Simulation summary

AuNi in No. 129 by GGA-PBEsol → density of states within about 0.2 eV of the Fermi level 1.067 states/eV per atom, mean Fermi velocity 2.356 10⁵ m/s, spin polarisation near the Fermi level -63.67 %, largest spin moment on one atom 0.527 μB